Computed values

Q: What does HISS give for an O vacancy near the interface of SiO2 on Si3N4 (d = 0.4 Å from interface 1 into a-SiO2, local coordination 2 × Si) (remark: one site in one model; a metastable level in HSE06; not converged with the cell's size; the same calculation in HSE06 missed its lab check)?
A: The +2/+1 trap level above the valence band edge of amorphous Si3N4 is 0.54 eV.